Ti6Ni16Si7 (titanium nickel silicide) [Fm-3m], antimony dissolved at low concentration | r2SCAN (remark: it replaces Ti) | solution energy at the solubility limit: 0.63 eV | solute misfit volume: 7.1 Å³ per solute atom
TiVMn2 intermetallic [P4/mmm], gold dissolved at low concentration | r2SCAN (remark: it replaces Ti) | solution energy at the solubility limit: 0.46 eV | solute misfit volume: 21.5 Å³ per solute atom | solute magnetic moment: 0.1 Bohr magnetons
Bi3 S1 Te2 [P-3m1], magnesium dissolved at low concentration | r2SCAN+rVV10 (remark: it replaces Bi) | solution energy at the solubility limit: 0.72 eV | solute misfit volume: -9.0 Å³ per solute atom
V5S4 (vanadium sulfide) [I4/m], copper dissolved at low concentration | r2SCAN (remark: it replaces S) | solution energy at the solubility limit: 1.33 eV | solute misfit volume: 1.2 Å³ per solute atom
La3Ir3O11 [Pn-3], dilute Al solute | r2SCAN (remark: it replaces Ir) | solution energy at the solubility limit: 1.06 eV | solute misfit volume: -4.4 Å³ per solute atom
AlB2-type TiB2, antimony dissolved at low concentration | r2SCAN (remark: it replaces Ti) | solution energy at the solubility limit: 6.18 eV | solute misfit volume: 7.9 Å³ per solute atom
YAg2Si2 (yttrium silver silicide) [I4/mmm], gallium dissolved at low concentration | r2SCAN (remark: it replaces Si) | solution energy at the solubility limit: 0.07 eV | solute misfit volume: 2.4 Å³ per solute atom
IrO2 [P42/mnm], dilute Y solute on Ir's site | r2SCAN | solution energy at the solubility limit: 1.74 eV | solute misfit volume: 10.5 Å³ per solute atom